First-principles data

Compound  Symmetry  Theory  Remark  Result
MgZrSb  P4/nmm  DFT (r2SCAN)  -  states at Fermi level with spin-orbit coupling 0.24 per eV per atom
rhombohedral Mn3ZnO7  R-3, #148  r2SCAN+U  -  magnetic moment 0.82 μB per atom
rhombohedral BiHo6O12  R-3, #148  hybrid DFT (HSE06)  4f moments left out  sizes of the largest moments within atomic spheres (O) 0.17 μB
tetragonal Zn2MoTi3  P4/mmm, #123  DFT (r2SCAN)  -  magnetic moment 0.00 μB per atom
orthorhombic Ga3Pt5  Cmmm, #65  DFT (r2SCAN)  -  resistivity times mean free path along worst axis 30.9 ×10⁻¹⁶ Ω m²
monoclinic Cu3PdZr4  Cm, #8  DFT (r2SCAN)  -  permittivity at 633 nm (ε1) -7.2; permittivity at 633 nm (ε2) 20
monoclinic DyTlSiS4  P21/m, #11  r2SCAN+rVV10  4f levels left out  energy above hull 0.0 meV/atom; density 5.19 g/cm³; formation energy with spin-orbit coupling -1.341 eV/atom
EuRh2Ge2  I4/mmm  DFT (r2SCAN)  -  wavelength (dip in reflectance) 490 nm; reflectance (dip in reflectance) 39 %
rhombohedral SmLi3Te3  R-3, #148  r2SCAN+rVV10  -  formation energy -1.35 eV per atom
hexagonal Fe3SrSi2  P63/mmc, #194  DFT (r2SCAN)  -  bulk modulus 92 GPa
tetragonal Sn5Li2  P4/mbm, #127  DFT (r2SCAN)  -  width of hyperbolic range 0.00 eV; mean interband ε2 from 800 to 2500 nm 60
trigonal V6C2N  P-31m, #162  DFT (r2SCAN)  -  bulk modulus 273 GPa